Compound & System & Method & Remark & Result & expt. \\
\hline
two H trapped at one O vacancy in amorphous In–Ga–Zn–O with an In:Ga:Zn cation ratio of 5:1:3 & - & HSE06 (relaxed in HSE06) & a learned potential made the glass; not checked against measurements; the RPA puts such levels lower in energy & spread (1σ) of the +2/0 defect transition level over sites 0.26 eV; σ of ε(+2/0) over sites, after any downhill hop at each charge 0.17 eV & - \\
blue gold (AuIn$_{2}$) & - & RPBE & - & lattice constant a 6.783 Å & a = 6.51 Å (CaF2 type) \\
gaseous Nb(N(CH3)2)4(SiH3) & - & ωB97X-D3(BJ) & - & dipole moment μ 3.54 D & - \\
polar orthorhombic (Pca21) HfO$_{2}$ with Si on 3.12% of the cation sites & unstressed, one Hf$_{31}$SiO$_{64}$ special quasi-random structure, single-domain, long axis labelled 1, positive 3 along the polarization relative to the fluorite parent phase & r²SCAN+rVV10 & not checked against measurements & C44 87 GPa; C55 83 GPa; C66 120 GPa & - \\